First-principles data

formula; symmetry; system; method; remark; result
GaAs; -; sulfur-hydrogen pair (S_As–H_i), charge +1, spin 1/2, about C3v symmetry; PBEsol on HSE06 geometries; this charge is never the stable one; "total net spin on arsenic atoms 0.24 electrons; total net spin on gallium atoms 0.27 electrons; total net spin on hydrogen atoms 0.22 electrons; total net spin on sulfur atoms 0.28 electrons"
wurtzite GaN; P63mc; As on N's site next to Fe on Ga's site, charge 0, spin 5/2, about C3v symmetry; PBEsol on HSE06 geometries; -; "total net spin on arsenic atoms 0.20 electrons; total net spin on iron atoms 3.66 electrons; total net spin on gallium atoms 0.26 electrons; total net spin on nitrogen atoms 0.88 electrons"
quartz (SiO2); P3221, #154; arsenic-gallium pair (As_Si–Ga_Si), charge -1, spin 1/2, about C1 symmetry; r²SCAN on HSE06 geometries; this charge is never the stable one; "total net spin on arsenic atoms 0.37 electrons; total net spin on gallium atoms 0.01 electrons; total net spin on oxygen atoms 0.61 electrons; total net spin on silicon atoms 0.01 electrons"